AlN(0001), with OH on three in four of the top Al atoms and H2O on the rest, band of the O-H stretch of OH bonded to Al (2 modes per cell), 1.0 nm² cell by r2SCAN+rVV10 (remark: the slab has an unscreened polarization field; noisy force constants) -> Cartesian interatomic force constant along the bond 49.1 eV/Å²